First-principles data

When the (01-12) surface of Sr2AlGe3 (P3m1) is calculated with DFT-r2SCAN, the surface formation energy is 0.57 J/m^2.
When the (10-11) surface of AgF6LiSi (P-31c) is calculated with r2SCAN+rVV10, the surface formation energy is 0.45 J/m^2.
When the (103) surface of CuMgZn (Imma) is calculated with DFT-r2SCAN, the surface formation energy is 1.35 J/m^2.
When the (110) surface of AlIn2N3 (Cmc2_1) is calculated with r2SCAN+rVV10, the surface formation energy is 1.98 J/m^2.